DFT results

1. Si dangling bond (backed by three O) with added SH near the interface of SiO2 on the polar faces of 4H-SiC, 4.6 Å inside the amorphous SiO2 layer from interface 1, which it forms with the Si face ((0001)) of 4H-SiC: HISS (remark: one site in one model; the site was built around H, so may be tight; a lower structure may be missing; not checked against measurements) binding energy (positive if bound) relative to a free SH radical (charge 0 before and after) 3.71 eV, binding energy (positive if bound) relative to a free SH radical (Fermi level at the VBM of 4H-SiC) 1.30 eV, binding energy (positive if bound) relative to a free SH radical (Fermi level at mid-gap of 4H-SiC) 3.14 eV, binding energy (positive if bound) relative to a free SH radical (Fermi level at the CBM of 4H-SiC) 3.66 eV